crystal	system	theory	remark	transition-state energy relative to the gas-phase reactant [eV]
reaction Ru(EtCp)(dmpd)* → Ru(EtCp)* + dmpd* on Ru(10-15) precovered with 5.9 CO per nm²	1.69 nm² cell, dmpd: 2,4-dimethylpentadienyl	RPBE//rev-vdW-DF2	the barrier may be too high, as the path starts above the reactants' lowest state; any barrier to entering the layer is left out; only an estimate, as no saddle converged; the top lies below the separated reactants or products	0.70